Formula & Space group & System & Functional & Lowest optical phonon at the zone centre (negative if imaginary) [cm⁻¹] \\
\hline
tetragonal barium nickel phosphide BaNi2P2 & #139 & - & DFT (PBEsol) & 101.8 \\
orthorhombic TaVPt6 intermetallic & #65 & +2.4% isotropic strain within the (001) plane & DFT (r2SCAN) & 46.67 \\
LaSe2 & P21/c & - & DFT (PBEsol) & 42.20 \\
NiAs-type aluminum phosphide & - & under 2 GPa & PET-OMat-S (machine-learned potential) & 176.8 \\